The reaction Si2H6(g) → SiH3* + SiH3* (dissociative adsorption) at two neighbouring atoms of a step's edge (bare Si and bare Si) on otherwise H-covered Si(001)-2×1 with unrebonded SB steps (4.73 nm² cell) was studied in HSE06-D3(BJ)//r2SCAN+rVV10 (remark: not checked against measurements), where its adsorption energy before reaction (negative if bound) equals -0.61 eV and its reaction energy with the separated reactants as the zero of energy, to the product equals -2.71 eV.
Within RPBE//r2SCAN+rVV10, the etch step (*O)2SiF2 + HF(g) → (*O)SiF3 + *OH (HF breaking the Si-O back bond, with a neighbouring group of the surface as the proton's relay; once the site has reacted with 1 HF) on amorphous SiO2 with an OH coverage of 4.1 nm⁻² (site with one Si atom initially bonded to two F (1.57, 1.58 Å) and two O (1.59, 1.61 Å), 1.45 nm² surface cell) (remark: not checked against measurements; one patch of a glass that a learned potential made; one site of one small amorphous model; the surface is metastable, as it has a lower form) is found to have an adsorption energy before reaction (negative if bound) of -0.28 eV, a reaction energy with the separated reactants as the zero of energy of 0.03 eV and a reaction energy from the separated reactants to the product, at the best site found of -0.48 eV.